We ran Stillinger-Weber (force field) on Zn8Se3STe4 in No. 119 and found that its volume is 25.3 Å³ per atom. When a neutral selenium vacancy in MoSeTe in No. 164 (biaxially strained by +1.2% in the (0001) plane (ordered-cell indices), supercell of 24 atoms) is calculated with vdW-DF-C09 (remark: doubtful), the net spin moment of the cell is 0.112 μB and the largest spin moment on one atom is 0.040 μB. When a (100) slab of HfO2 (hafnium(IV) oxide) in No. 29 (slab thickness = 10.4 Å) is calculated with PBEsol, the mean distance to the nearest neighbour is 2.007 Å, the distance between the film's outermost nuclei is 10.16 Å and the shortest distance between two atoms is 1.965 Å. When ordered TaGa0.5Al0.5 in No. 47 is calculated with PBEsol, the density of states within about 0.2 eV of the Fermi level is 0.387 states/eV per atom and the mean Fermi velocity is 5.684 10⁵ m/s.